We ran r2SCAN+rVV10 on a surface Zn atom (bonded to 3 O, and to Cl of the adsorbate; 0.1 Å below the adsorbate-free surface's top heavy atom; one of 2 alike) beside intact adsorbed HfCl4 on wurtzite (B4) ZnO with a bare (10-10) surface (coverage 0.75 per nm²) and found that its shortest bond length Zn-O is 1.90 Å, its longest bond length Zn-O is 2.07 Å and its bond length Zn-Cl (to the adsorbate) is 2.34 Å.